{"compound": "hydroxylated (101) surface of α-cristobalite SiO2, 4.9 OH nm⁻², all single silanols", "system": "reaction Hf-O-H* + LaCp3 → Hf-O-La(C5H5)2* + CpH (next cycle's ligand exchange; following O-H* + HfCl4 → O-HfCl3* + HCl and then O-HfCl3* + H2O → O-HfCl2(OH)* + HCl and then O-HfCl2(OH)* + H2O → O-HfCl(OH)2* + HCl and then O-HfCl(OH)2* + H2O → O-Hf(OH)3* + HCl; the grafted Hf is bonded to one O and one OH of the surface), 1.63 nm² cell", "method": "r²SCAN+rVV10", "remark": "not checked against measurements", "E_ads before reaction (negative = bound) [eV]": -1.52, "overall reaction energy, from separated reactants to separated products [eV]": -0.28, "overall reaction energy at the best site found, separated reactants to separated products [eV]": -0.67, "reaction energy from separated reactants to adsorbed products, before desorption [eV]": -1.36, "energy needed to release the adsorbed product into the gas phase [eV]": 1.08}
{"compound": "Si(111) with a monolayer of H (one on each outermost Si atom)", "system": "etch step (*Si)3Si• + Cl2(g) → (*Si)3SiCl + Cl(g) (the dangling bond taking Cl from Cl2), 1.15 nm² cell", "method": "rev-vdW-DF2//r²SCAN+rVV10", "remark": "not checked against measurements; without the halogen atom's spin-orbit coupling", "adsorption energy E_ads before reaction (negative = exothermic) [eV]": -0.29}